[DFT (r2SCAN)] ordered HfIn0.8Al0.2 (space group P4/mmm): Hf-5d N(EF) per eV per Hf atom = 0.85, In-5s N(EF) per eV per In atom = 0.022, In-5p N(EF) per eV per In atom = 0.17, Al-3p N(EF) per eV per Al atom = 0.19
[DFT (r2SCAN)] Pd8Au2As (space group P4/mmm): Pd-4d N(EF) per eV per Pd atom = 0.70, Au-5d N(EF) per eV per Au atom = 0.24, As-4s N(EF) per eV per As atom = 0.078, As-4p N(EF) per eV per As atom = 0.37
[DFT (r2SCAN)] MgRh2In (space group P4/mmm): Rh-4d N(EF) per eV per Rh atom = 0.48, In-5s N(EF) per eV per In atom = 0.022, In-5p N(EF) per eV per In atom = 0.18
[DFT (r2SCAN)] Ag6SiO4(SeO4) (space group I41/amd): Ag-4d N(EF) per eV per Ag atom = 0.020, Si-3p N(EF) per eV per Si atom = 0.00, Se-4p N(EF) per eV per Se atom = 0.00, O-2p N(EF) per eV per O atom = 0.014
[DFT (r2SCAN)] ZrTiGa (space group P4/nmm): Zr-4d N(EF) per eV per Zr atom = 0.99, Ti-3d N(EF) per eV per Ti atom = 0.69, Ga-4s N(EF) per eV per Ga atom = 0.007, Ga-4p N(EF) per eV per Ga atom = 0.20
[DFT (r2SCAN)] V12Au3Ge (space group Pmmm): V-3d N(EF) per eV per V atom = 1.01, Au-5d N(EF) per eV per Au atom = 0.17, Ge-4s N(EF) per eV per Ge atom = 0.017, Ge-4p N(EF) per eV per Ge atom = 0.13
[DFT (r2SCAN)] SrPdSn (space group P21/c): Sr-4d N(EF) per eV per Sr atom = 0.20, Pd-4d N(EF) per eV per Pd atom = 0.13, Sn-5s N(EF) per eV per Sn atom = 0.029, Sn-5p N(EF) per eV per Sn atom = 0.31
[DFT (r2SCAN)] La2IrPt (space group P21/m): La-5d N(EF) per eV per La atom = 0.55, La-4f N(EF) per eV per La atom = 0.055, Ir-5d N(EF) per eV per Ir atom = 0.16, Pt-5d N(EF) per eV per Pt atom = 0.089
[DFT (r2SCAN)] SrZnAl (space group C2/m): Sr-4d N(EF) per eV per Sr atom = 0.64, Zn-3d N(EF) per eV per Zn atom = 0.009, Al-3p N(EF) per eV per Al atom = 0.66
[DFT (r2SCAN)] Au5InGe (space group P4/mmm): Au-5d N(EF) per eV per Au atom = 0.10, In-5s N(EF) per eV per In atom = 0.18, In-5p N(EF) per eV per In atom = 0.43, Ge-4s N(EF) per eV per Ge atom = 0.13, Ge-4p N(EF) per eV per Ge atom = 0.37
[DFT (r2SCAN)] HfAu6Zn6 (space group P6/mmm): Hf-5d N(EF) per eV per Hf atom = 0.73, Au-5d N(EF) per eV per Au atom = 0.053, Zn-3d N(EF) per eV per Zn atom = 0.004
[DFT (r2SCAN)] Sr3Au2P4 (space group C2/m): Sr-4d N(EF) per eV per Sr atom = 0.51, Au-5d N(EF) per eV per Au atom = 0.057, P-3p N(EF) per eV per P atom = 0.17
[DFT (r2SCAN)] Y2FeB10 (space group Pbam): Y-4d N(EF) per eV per Y atom = 0.21, Fe-3d N(EF) per eV per Fe atom = 0.69, B-2p N(EF) per eV per B atom = 0.053
[r2SCAN+rVV10] Y6Ge2BiTe3 (space group C2/m): Y-4d N(EF) per eV per Y atom = 0.33, Ge-4s N(EF) per eV per Ge atom = 0.001, Ge-4p N(EF) per eV per Ge atom = 0.061, Bi-6s N(EF) per eV per Bi atom = 0.001, Bi-6p N(EF) per eV per Bi atom = 0.068, Te-5s N(EF) per eV per Te atom = 0.001
[DFT (r2SCAN)] ScMg3Rh3 (space group Cmmm): Sc-3d N(EF) per eV per Sc atom = 0.32, Rh-4d N(EF) per eV per Rh atom = 0.28
[DFT (r2SCAN)] NbPdSi (space group P21/m): Nb-4d N(EF) per eV per Nb atom = 0.99, Pd-4d N(EF) per eV per Pd atom = 0.27, Si-3p N(EF) per eV per Si atom = 0.14
[DFT (r2SCAN)] Gd2TcGa6 (space group Fm-3m): Gd-5d N(EF) per eV per Gd atom = 0.42, Gd-4f N(EF) per eV per Gd atom = 0.051, Tc-4d N(EF) per eV per Tc atom = 0.89, Ga-4s N(EF) per eV per Ga atom = 0.022, Ga-4p N(EF) per eV per Ga atom = 0.17
[DFT (r2SCAN)] LaAgGa (space group C2/m): La-5d N(EF) per eV per La atom = 0.84, La-4f N(EF) per eV per La atom = 0.096, Ag-4d N(EF) per eV per Ag atom = 0.055, Ga-4s N(EF) per eV per Ga atom = 0.022, Ga-4p N(EF) per eV per Ga atom = 0.50
[DFT (r2SCAN)] Sr2ScPd4Ge3 (space group P-4m2): Sr-4d N(EF) per eV per Sr atom = 0.39, Sc-3d N(EF) per eV per Sc atom = 0.61, Pd-4d N(EF) per eV per Pd atom = 0.23, Ge-4s N(EF) per eV per Ge atom = 0.039, Ge-4p N(EF) per eV per Ge atom = 0.49
[DFT (r2SCAN)] PaRuPH (space group P4/nmm): Pa-6d N(EF) per eV per Pa atom = 0.39, Pa-5f N(EF) per eV per Pa atom = 1.28, Ru-4d N(EF) per eV per Ru atom = 0.35, P-3p N(EF) per eV per P atom = 0.12, H-1s N(EF) per eV per H atom = 0.003
[DFT (r2SCAN)] SrCa5Pd6 (space group Immm): Sr-4d N(EF) per eV per Sr atom = 0.40, Ca-3d N(EF) per eV per Ca atom = 0.28, Pd-4d N(EF) per eV per Pd atom = 0.15
[DFT (r2SCAN)] Sr2NiGa2 (space group C2/m): Sr-4d N(EF) per eV per Sr atom = 0.47, Ni-3d N(EF) per eV per Ni atom = 0.58, Ga-4s N(EF) per eV per Ga atom = 0.034, Ga-4p N(EF) per eV per Ga atom = 0.73
[DFT (r2SCAN)] CaLa2Cu (space group Cmcm): Ca-3d N(EF) per eV per Ca atom = 0.56, La-5d N(EF) per eV per La atom = 1.10, La-4f N(EF) per eV per La atom = 0.10, Cu-3d N(EF) per eV per Cu atom = 0.090
[DFT (r2SCAN)] ZrAg2 (space group Cmcm): Zr-4d N(EF) per eV per Zr atom = 0.58, Ag-4d N(EF) per eV per Ag atom = 0.030
[DFT (r2SCAN)] Hf3Pd2Si3 (space group Cmcm): Hf-5d N(EF) per eV per Hf atom = 0.59, Pd-4d N(EF) per eV per Pd atom = 0.16, Si-3p N(EF) per eV per Si atom = 0.14
[DFT (r2SCAN)] Ca3Ru4Ga4 (space group I-43m): Ca-3d N(EF) per eV per Ca atom = 0.13, Ru-4d N(EF) per eV per Ru atom = 0.53, Ga-4s N(EF) per eV per Ga atom = 0.019, Ga-4p N(EF) per eV per Ga atom = 0.18
[DFT (r2SCAN)] La2MgPd4Ge3 (space group P-4m2): La-5d N(EF) per eV per La atom = 0.65, La-4f N(EF) per eV per La atom = 0.075, Pd-4d N(EF) per eV per Pd atom = 0.25, Ge-4s N(EF) per eV per Ge atom = 0.025, Ge-4p N(EF) per eV per Ge atom = 0.49
[DFT (r2SCAN)] Sc2Co3Zn (space group R-3m): Sc-3d N(EF) per eV per Sc atom = 0.71, Co-3d N(EF) per eV per Co atom = 0.45, Zn-3d N(EF) per eV per Zn atom = 0.016
[DFT (r2SCAN)] FePdP6 (space group C2/m): Fe-3d N(EF) per eV per Fe atom = 0.044, Pd-4d N(EF) per eV per Pd atom = 0.055, P-3p N(EF) per eV per P atom = 0.030
[DFT (r2SCAN)] Ag2ScSn3Se6 (space group C2/m): Ag-4d N(EF) per eV per Ag atom = 0.088, Sc-3d N(EF) per eV per Sc atom = 0.17, Sn-5s N(EF) per eV per Sn atom = 0.18, Sn-5p N(EF) per eV per Sn atom = 0.060, Se-4p N(EF) per eV per Se atom = 0.24
[DFT (r2SCAN)] U4As3N4 (space group Amm2): U-6d N(EF) per eV per U atom = 0.080, U-5f N(EF) per eV per U atom = 1.20, As-4s N(EF) per eV per As atom = 0.019, As-4p N(EF) per eV per As atom = 0.12, N-2p N(EF) per eV per N atom = 0.017
[DFT (r2SCAN)] Mo2AsP (space group Imm2): Mo-4d N(EF) per eV per Mo atom = 1.14, As-4s N(EF) per eV per As atom = 0.013, As-4p N(EF) per eV per As atom = 0.10, P-3p N(EF) per eV per P atom = 0.085